According to RPA@PBEsol//r²SCAN+rVV10, HfCl4 adsorption on fluorinated monoclinic HfO2(001), bridging F coverage 7.6 nm⁻² (coverage 0.95 per nm², intact) (remark: not checked against measurements; one of several forms of this termination; the surface is metastable, as it has a lower form) has an adsorption energy E_ads (negative = exothermic) of -2.36 eV.